[HSE06] Si, manganese interstitial defect, charge 0, spin 3/2, about C3v symmetry, nucleus: Si with 4 Si at 2.34 to 2.42 Å and 1 Mn at 2.43 Å, 2.43 Å from the atom with the most spin, mean of 3 alike (remark: the isotropic part lacks core polarization): smallest-magnitude principal value of the ²⁹Si hyperfine tensor = 22.6 MHz, ²⁹Si principal hyperfine coupling constant (intermediate in magnitude) = 22.7 MHz, largest-magnitude principal component of A(²⁹Si) = 28.6 MHz
[HSE06] 4H-SiC [P63mc], interstitial C next to interstitial F, 4H polytype, charge -2, spin 1/2, about Cs symmetry, nucleus: Si with 4 C at 1.84 to 1.89 Å, 4.39 Å from the atom with the most spin, mean of 2 alike (remark: the isotropic part lacks core polarization): smallest-magnitude principal value of the ²⁹Si hyperfine tensor = -21.4 MHz, ²⁹Si principal hyperfine coupling constant (intermediate in magnitude) = -21.6 MHz, largest-magnitude principal component of A(²⁹Si) = -27.7 MHz